Computed values

crystal  symmetry  system  method  remark  result  experiment
ordered K₀.₅Rb₂.₅AgBr₂  #12  -0.75% uniaxial deformation along [100]  DFT (r2SCAN)  -  average electron effective mass 0.69 m_0  -
Lu₂Ba₂O₅  #123  -  DFT-PBEsol  -  mean atomic volume 16.8 Å^3/atom  -
CsNaLiSb  P21/m  -  PET-MAD-S 1.6+D3(BJ) (machine-learned potential)  -  softest optical mode frequency at q = 0 (negative if unstable) -77.96 cm^-1  -
ordered Hf₀.₇₅Ti₀.₂₅Se₂  #166  at 1.5 GPa  r2SCAN+D3(BJ)  -  unit-cell parameter a 7.348 Å; c-axis length 18.41 Å; crystallographic density Dx 7.032 g/cm3; mean nearest-neighbor separation 2.602 Å; distance from hafnium to the closest atom in its first coordination shell 2.641 Å; longest center-to-vertex distance in the Hf coordination polyhedron 2.644 Å  -
NaCl-type mercury sulfide  -  -  r2SCAN+D3(BJ)  -  electronic DOS in a window of about ±0.2 eV centered on the Fermi energy 0.430 states/eV per atom; mean carrier speed at the Fermi energy 5.320 10⁵ m/s  -
Mg2Sc6O  Fm-3m  -3% biaxial strain in the (110) plane  DFT (r2SCAN)  -  crystallographic density Dx 3.087 g/cm3; mean nearest-neighbor separation 2.408 Å; distance from magnesium to the closest atom in its first coordination shell 3.120 Å; longest center-to-vertex distance in the Mg coordination polyhedron 3.267 Å; lattice strain Δd/d0 of the (110) planes 1.583 %  -
AuAgSr₂O₄  #12  -  DFT-PBEsol  without LO-TO splitting  top zone-centre optical mode 559 cm^-1  -
iron(II) telluride  #225  -  DFT (r2SCAN)  not the ground state  total magnetic moment per atom 1.78 μB/atom  -
SnZnCl₆  #147  -  DFT (r2SCAN)  -  mean atomic volume 24.6 Å^3/atom  -
krypton  #225  -  HSE06+D3  -  unit-cell parameter a 6.028 Å; crystallographic density Dx 2.541 g/cm3; mean nearest-neighbor separation 4.262 Å; shortest Kr–X distance (X any atom) 4.262 Å  a = 5.81 Å (fcc); Kr (solid, Fm-3m): density 2.801 g/cm³ (115.76 K, solid at melting point)
Co₃MoW₂  #25  (010)-plane biaxial strain: -1.2%  hybrid DFT (HSE06)  -  mean atomic volume 12.7 Å^3/atom  -
GeSn₁₁  #157  [0001]–[11̄00] shear strain: +3%  PET-OMat-S (machine-learned potential)  -  energy relative to the unstrained structure 1.870 meV per atom; τ 0.572 GPa  -